| formula | symmetry | functional | calculated lowest direct bandgap [eV] |
|---|---|---|---|
| Rb6BaPb8O12 | R3 | r²SCAN | 2.23 |